a-SiO2 with a surface OH coverage of 4.1 per nm², reaction Ru(dmbd)(CO)3 → Ru(dmbd)(CO)2* + CO (Ru(dmbd)(CO)3 = tricarbonyl(2,3-dimethylbutadiene)ruthenium) at a full inhibitor layer of trimethoxy(propyl)silane (bound by Si(nPr)(OMe)3 + H* → SiC5H13O2* + CH4O; 2.8 per nm²), in-plane cell area 1.45 nm², pressure of the gas 10 Pa / transition-state theory on HSE06-D3(BJ)//r²SCAN+rVV10 (remark: not checked against measurements; from a constrained structure, not a true saddle; one patch of a glass that a learned potential made; the slab has a lower form; with estimated vibrations) / log10 of the first-order rate constant for reaction of the adsorbed species, in s⁻¹, at 250 °C -40.3
amorphous Si3N4 with 4.3 NH2 and 4.3 NH per nm², reaction RuO4 → RuO4* (in which the surface's Si-N bond parts) at a full inhibitor layer of benzotriazole (bound by benzotriazole + NH2* → C6H4N3* + NH3; 3.4 per nm²), 1.16 nm² cell, gas at 10 Pa / transition-state theory on rev-vdW-DF2//r²SCAN+rVV10 (remark: not checked against measurements; a structure isn't fully relaxed; from a constrained structure, not a true saddle; its edge-sharing tetrahedra may be unusually reactive; one patch of a glass that a learned potential made; the slab has a lower form; with estimated vibrations) / log10 of the first-order rate constant for reaction of the adsorbed species, in s⁻¹, at 250 °C -21.2
a-Al2O3 with a surface OH coverage of 7.2 per nm², reaction MoCl5 → MoCl4* + Cl* at a full inhibitor layer of benzenethiol (bound by PhSH + OH* → C6H5S* + H2O; 2.7 per nm²), less one molecule per cell,, in-plane cell area 1.11 nm², pressure of the gas 10 Pa / transition-state theory on HSE06-D3(BJ)//r²SCAN+rVV10 (remark: not checked against measurements; its electronic state is in doubt; one patch of a glass that a learned potential made; the slab has a lower form; with estimated vibrations) / log10 of the first-order rate constant for reaction of the adsorbed species, in s⁻¹, at 400 °C 6.4